alpha-quartz SiO2 (space group P3221), N on O's site next to S on O's site, charge 0, spin 1/2, about C1 symmetry, nucleus: S with 2 Si at 2.09 Å, part of the defect, 2.78 Å from the atom with the most spin | r²SCAN on HSE06 geometries (remark: the isotropic part lacks core polarization) | isotropic component of the sulfur-33 hyperfine interaction 37.5 MHz | ³³S anisotropic hf interaction constant b (A_parallel = a_iso + 2b) 18.9 MHz
a single H adatom on Zn(0001) | r²SCAN+rVV10 (remark: this method missed its lab check on barriers) | lowest-barrier direction's hop activation energy 0.103 eV